Simulation summary

Task: estimate the HSE06 ΔSCF result for an N atom (bonded to 2 Si at 1.73 to 1.78 Å and 1 Ga at 2.01 Å; 2.7 Å from the defect's centre; 1.4 Å into the amorphous Si3N4 from the interface at the metal face (0001) of Al0.25Ga0.75N) at interstitial H (charge -1; 0.9 Å into the amorphous Si3N4 from the interface at the metal face (0001) of Al0.25Ga0.75N) in a stack of Al₀.₂₅Ga₀.₇₅N capped with Si₃N₄ on its polar surfaces (remark: atoms' shifts narrowly missed their lab check; one small model of the interface; a bond of the stack has broken; includes this model's interface dipole).
Answer: ΔBE(N 1s) vs. the interior average of defect-free Al₀.₂₅Ga₀.₇₅N -0.49 eV

Q: What does RPBE ΔSCF on r2SCAN+rVV10 geometries give for an N atom (bonded to H and 2 C, and to Ir of the surface) of intact adsorbed pyrrole on bare Ir(111) (coverage 0.98 per nm²) (remark: not checked against measurements)?
A: The core-level N 1s binding-energy shift (relative to N bonded to H and 2 C in gaseous pyrrole, after adding the adsorbate-free surface's work function) is -0.44 eV.

Q: What does HSE06 ΔSCF on r2SCAN geometries give for the Sn_Si defect in Si₂N₂O [Cmc2₁] (charge 0, atom: N with 2 Si at 1.70 Å and 1 Sn at 1.97 Å, 2.0 Å from the defect) (remark: such values missed their lab check)?
A: The N 1s XPS chemical shift relative to the defect-free host is -0.21 eV.

Q: What does RPBE ΔSCF on r2SCAN+rVV10 geometries give for an N atom (in C9H17HfN2; bonded to 2 C and Hf, and to Mo of the surface) of reacted HfCp(NMe2)3 (split into C9H17HfN2 (on Mo and O) and C2H6N (on Mo)) on Mo(110), with half a layer of O in threefold hollows (2×1) (coverage 0.89 per nm²) (remark: not checked against measurements; other products may be lower)?
A: The N 1s core-level shift relative to N bonded to 2 C and Hf in gas-phase HfCp(NMe2)3, with the work function of the adsorbate-free surface added is 0.23 eV.

Task: estimate the RPBE ΔSCF on r2SCAN+rVV10 geometries result for an N atom (bonded to H and 2 C, and to Ti of the surface) of intact adsorbed HNMe2 on pristine TiN (100) facet (at a coverage of 0.86/nm²) (remark: not checked against measurements; the hole is probably overscreened in this small cell).
Answer: core-level N 1s binding-energy shift (relative to N bonded to H and 2 C in gaseous HNMe2, after adding the adsorbate-free surface's work function) -1.18 eV

Q: What does r2SCAN ΔSCF on r2SCAN+rVV10 geometries give for an N atom (in Cl2H3HfN2; bonded to H, N and Hf; accepting an H bond from O) of the adsorbed product of the step O-HfCl3* + N2H4 → O-HfCl2(NHNH2)* + HCl (earlier: HfCl4 binds at O-H and loses Cl as HCl) on α-cristobalite SiO₂(101) with 4.9 Q³ silanols/nm² (at a coverage of 0.61/nm²) (remark: not checked against measurements; the product may have lower forms)?
A: The N 1s XPS chemical shift referenced to the N atom bonded to N and 2 H in the free N₂H₄ molecule is -1.31 eV, the ΔBE_initial-state(N 1s) vs. N bonded to 2 H and N in N₂H₄(g) is 0.73 eV and the relaxation contribution to the N 1s chemical shift, referenced to nitrogen bonded to 2 H and one N in the free N₂H₄ molecule is -2.04 eV.

Task: estimate the PBEsol ΔSCF on r2SCAN geometries result for the Cl_N defect in wurtzite AlN (charge +2, atom: N with 5 Al at 1.93 to 2.28 Å, 4.7 Å from the defect) (remark: such values missed their lab check).
Answer: N 1s XPS chemical shift relative to the defect-free host 1.27 eV

Task: estimate the r2SCAN ΔSCF result for N on C's site next to interstitial O in 4H-SiC [P63mc] (4H polytype, charge -1, on the C site with 4 Si at 1.89 Å, atom: N with 4 Si at 1.76 to 2.07 Å and 1 O at 2.23 Å, part of the defect) (remark: such values missed their lab check).
Answer: ΔEB(N 1s) relative to N_C (q = +1) -2.01 eV, initial-state N 1s binding-energy shift with respect to the N_C defect with charge +1 -2.03 eV and N 1s XPS shift due to final-state effects (referenced to nitrogen substituting for carbon in the +1 charge state) 0.02 eV

Task: estimate the PBEsol ΔSCF on r2SCAN+rVV10 geometries result for an N atom (bonded to H, N and C; donating an H bond to O) of intact adsorbed benzotriazole on OH-terminated amorphous HfO₂ (6.7 OH nm⁻²) (at a coverage of 0.84/nm²) (remark: not checked against measurements; one small patch, and a learned potential made the glass).
Answer: core-level N 1s binding-energy shift (relative to N bonded to H, C and N in gaseous benzotriazole) -1.24 eV

Task: estimate the r2SCAN ΔSCF on r2SCAN+rVV10 geometries result for an N atom (bonded to 2 C and Zr, and to Ru of the surface; one of 2 alike) of intact adsorbed ZrCp(NMe2)3 on bare RuAl(110) (coverage 1.00 per nm²) (remark: not checked against measurements).
Answer: N 1s core-electron binding energy shift ΔCEBE relative to N with 2 C and Zr as bonded neighbours in ZrCp(NMe2)3 vapour, after adding the work function of the surface without the adsorbate 0.53 eV, initial-state part of the N 1s shift (relative to N bonded to 2 C and Zr in gaseous ZrCp(NMe2)3, after adding the adsorbate-free surface's work function) 2.67 eV and final-state (screening) part of the N 1s shift (relative to N bonded to 2 C and Zr in gaseous ZrCp(NMe2)3, after adding the adsorbate-free surface's work function) -2.14 eV

Task: estimate the r2SCAN ΔSCF on r2SCAN+rVV10 geometries result for an N atom (bonded to O, and to 3 Rh of the surface) of intact adsorbed NO on adsorbate-free Rh (111) facet (at a coverage of 1.01/nm²) (remark: not checked against measurements).
Answer: N 1s chemical shift from nitrogen bonded to 3 H in the free NH₃ molecule, vacuum-referenced by adding the adsorbate-free surface's work function -0.08 eV, N 1s binding-energy shift excluding final-state relaxation, with the pre-adsorption surface work function added (reference: N bonded to 3 H in gas-phase NH₃) 5.42 eV and core-hole screening part of ΔEB(N 1s) relative to N coordinated by 3 H in NH₃(g), with the adsorbate-free work function Φ added -5.50 eV

Task: estimate the PBEsol ΔSCF on r2SCAN geometries result for interstitial N in HfZrO4 [Pc] (polar orthorhombic phase, Hf and Zr in alternate (001) planes, charge +3, atom: N with 3 O at 1.43 Å, 2 Hf at 2.26 to 2.38 Å and 1 Zr at 2.93 Å, part of the defect) (remark: such values missed their lab check).
Answer: ΔEB(N 1s) relative to N_O (q = -1) 9.17 eV

Q: What does r2SCAN ΔSCF on r2SCAN+rVV10 geometries give for an N atom (in C10H24MoN3; bonded to 2 C and Mo) of the adsorbed product of the step N-H* + Mo(NtBu)2(NMe2)2 → N-Mo(NtBu)2(NMe2)* + HNMe2 on β-Si3N4(0001) with 6.0 NH2 and 6.0 NH per nm² (coverage 0.67 per nm²) (remark: not checked against measurements; the product may have lower forms)?
A: The core-level N 1s binding-energy shift (relative to N bonded to 2 C and Mo in gaseous Mo(NtBu)2(NMe2)2) is -0.75 eV, the initial-state part of the N 1s shift (relative to N bonded to 2 C and Mo in gaseous Mo(NtBu)2(NMe2)2) is 0.06 eV and the final-state (screening) part of the N 1s shift (relative to N bonded to 2 C and Mo in gaseous Mo(NtBu)2(NMe2)2) is -0.81 eV.

Q: What does HSE06 ΔSCF on r2SCAN+rVV10 geometries give for an N atom (bonded to H and 2 C, and to Al of the surface) of intact adsorbed HNMe2 on amorphous Al₂O₃ surface at a coverage of 7.2 F atoms per nm² (at a coverage of 0.90/nm²) (remark: not checked against measurements; one small patch, and a learned potential made the glass; the surface is metastable, as it has a lower form)?
A: The core-level N 1s binding-energy shift (relative to N bonded to H and 2 C in gaseous HNMe2) is 2.45 eV.

Task: estimate the PBEsol ΔSCF on HSE06 geometries result for an N atom (bonded to 1 H at 1.04 Å, 2 Si at 1.78 to 1.89 Å and 1 Ga at 2.20 Å; 1.5 Å into the amorphous Si3N4 from the interface at the Ga face (0001) of GaN) in a stack of GaN capped with Si₃N₄ on its polar surfaces (remark: atoms' shifts narrowly missed their lab check; one small model of the interface; includes this model's interface dipole).
Answer: N 1s binding energy shift relative to the average inside the GaN layer 1.23 eV, initial-state shift ΔEB of the N 1s level relative to its mean in the interior of the GaN 0.59 eV and N 1s final-state shift vs. the mean BE inside the GaN layer 0.64 eV

Task: estimate the r2SCAN ΔSCF on HSE06 geometries result for an N atom (bonded to 4 Si at 1.79 to 2.02 Å; 5.9 Å from the defect's centre; 1.7 Å into the amorphous Si4O5N2 from the interface) at a Si vacancy (charge 0; 1.8 Å into the Si from the interface) in a stack of Si₄O₅N₂/Si(001) (remark: atoms' shifts narrowly missed their lab check; one small model of the interface; atoms move off their sites; not converged with the cell's size).
Answer: ΔBE(N 1s) vs. the interior mean of defect-free amorphous Si₄O₅N₂ 0.79 eV

Task: estimate the HSE06 ΔSCF on r2SCAN+rVV10 geometries result for an N atom (in C6H18N3Zr; bonded to 2 C and Zr) of the adsorbed product of the step O-H* + Zr(NMe2)4 → O-Zr(NMe2)3* + HNMe2 on hydroxylated (0001) surface of wurtzite ZnO with 5.6 bridging OH groups per nm² (at a coverage of 0.92/nm²) (remark: not checked against measurements; the slab has an unscreened polarization field; the product may have lower forms).
Answer: binding-energy shift of the N 1s photoelectron peak relative to the N site bonded to 2 C and Zr in the gas-phase TDMAZ precursor -1.86 eV

Task: estimate the HSE06 ΔSCF on r2SCAN+rVV10 geometries result for an N atom (in C9H24HfN3; bonded to 2 C and Hf; one of 3 alike) of the adsorbed product of the step Ge-H* + Hf(NEtMe)4 → Ge-Hf(NEtMe)3* + HNEtMe on Ge(100)-(2×1) with the dangling bond of every dimer atom saturated by one H (at a coverage of 0.78/nm²) (remark: not checked against measurements; the product may have lower forms).
Answer: N 1s core-level shift relative to N bonded to 2 C and one Hf in gas-phase Hf(NEtMe)4 -0.20 eV

Q: What does PBEsol ΔSCF on r2SCAN+rVV10 geometries give for an N atom (bonded to 2 C and Sn; accepting an H bond from O) of intact adsorbed Sn(NMe2)4 on OH-terminated amorphous InGaZnO₄ (6.9 OH nm⁻²) (at a coverage of 0.86/nm²) (remark: not checked against measurements; one small patch, and a learned potential made the glass; the surface is metastable, as it has a lower form; at best metastable, as a reacted form is lower)?
A: The ΔBE(N 1s) relative to N bound to 2 C and Sn in TDMASn vapor is 0.03 eV.

Q: What does PBEsol ΔSCF on r2SCAN geometries give for N on O's site next to a vacancy of O in cubic Sc2O3 [Ia-3] (charge -1, atom: N with 4 Sc at 2.05 to 2.10 Å, part of the defect) (remark: such values missed their lab check)?
A: The ΔEB(N 1s) relative to N_O (q = -1) is 0.02 eV.

Task: estimate the PBEsol ΔSCF on r2SCAN+rVV10 geometries result for an N atom (in C6H4N3; bonded to N and C; accepting an H bond from O) of reacted benzotriazole (split into C6H4N3 (on Zr) and H (on O)) on hydroxylated monoclinic ZrO2(-111), with 4.5 bridging OH per nm² (coverage 0.75 per nm²) (remark: not checked against measurements; other products may be lower).
Answer: core-level N 1s binding-energy shift (relative to N bonded to N and C in gaseous benzotriazole) -1.10 eV

Q: What does HSE06 ΔSCF on r2SCAN+rVV10 geometries give for an N atom (in C5H9N2, which has no bond to the surface; bonded to 3 C; one of 2 alike) of reacted 1,3-dimethylimidazol-2-ylidene (turned into C5H9N2 (with H from the slab, with no bond to the surface)) on Si(100)-(2×1) with every dimer capped by one OH and one H, the OH groups aligned on one side of the row (at a coverage of 0.85/nm²) (remark: not checked against measurements; other products may be lower; less sure, as electrons probably drifted into a level that the hole pulls down)?
A: The core-level N 1s binding-energy shift (relative to N bonded to 3 C in gaseous IMe) is 1.05 eV.

Task: estimate the HSE06 ΔSCF on r2SCAN geometries result for the Ge_N defect in alpha-GaN (charge -1, atom: N with 4 Ga at 1.91 to 1.97 Å, 3.3 Å from the defect) (remark: such values missed their lab check).
Answer: N 1s XPS chemical shift relative to the defect-free host -0.59 eV

Q: What does RPBE ΔSCF on r2SCAN+rVV10 geometries give for an N atom (in C8H25MoN4; bonded to 2 C and Mo; N-C 1.45 Å, N-Mo 2.02 Å) of reacted Mo(NMe2)4 (turned into C8H25MoN4 (with H from the slab, on Ru)) on H_fcc/Ru(0001) at θ_H = 1 (at a coverage of 0.99/nm²) (remark: not checked against measurements; other products may be lower)?
A: The core-level N 1s binding-energy shift (relative to N bonded to 2 C and Mo in gaseous Mo(NMe2)4, after adding the adsorbate-free surface's work function) is -0.55 eV.

Task: estimate the r2SCAN ΔSCF result for an N atom (bonded to 1 Al at 2.02 Å, 4 Ti at 2.14 to 2.23 Å and 1 Hf at 2.33 Å; bonded to the added Al; in the electrode's outer plane against the amorphous HfO2) at Al on Ti's site (in the electrode's outer plane against the amorphous HfO2) in a stack of a-HfO₂/a-SiO₂ between TiN(001) electrodes with 1.7 extra O atoms per nm² (remark: atoms' shifts narrowly missed their lab check; one small model of the interface).
Answer: defect-induced shift in the N 1s binding energy of the same atom -0.22 eV

Task: estimate the HSE06 ΔSCF on r2SCAN+rVV10 geometries result for an N atom (bonded to 2 C and Ti, and to Mg of the surface; N-C 1.46 Å, N-Ti 2.05 Å, N-surface Mg 2.32 Å; one of 2 alike) of intact adsorbed Ti(NMe2)4 on pristine MgO (100) facet (at a coverage of 0.71/nm²) (remark: not checked against measurements).
Answer: N 1s core-level shift with respect to N bound to 2 C and Ti in gaseous Ti(NMe2)4 -0.49 eV

Task: estimate the HSE06 ΔSCF on r2SCAN+rVV10 geometries result for an N atom (in C6H16HfN2; bonded to 2 C and Hf; one of 2 alike) of the adsorbed product of the step O-H* + O-Hf(NEtMe)3* → (O)2Hf(NEtMe)2* + HNEtMe (earlier: Hf(NEtMe)4 binds at O-H and loses NEtMe as HNEtMe) on (0001) face of hexagonal-phase La₂O₃ after hydroxylation, with OH at an areal density of 10.0 nm⁻² (at a coverage of 0.83/nm²) (remark: not checked against measurements; one of several forms of this termination; the surface is metastable, as it has a lower form; the product may have lower forms; a little less sure, as it converged slowly).
Answer: N 1s core-level shift relative to N bonded to 2 C and one Hf in gas-phase Hf(NEtMe)4 -1.81 eV

Q: What does RPBE ΔSCF on r2SCAN+rVV10 geometries give for an N atom (bonded to 3 C, and to W of the surface) of intact adsorbed NMe3 on bare W(110) (coverage 0.88 per nm²) (remark: not checked against measurements)?
A: The core-level N 1s binding-energy shift (relative to N bonded to 3 C in gaseous NMe3, after adding the adsorbate-free surface's work function) is 0.31 eV.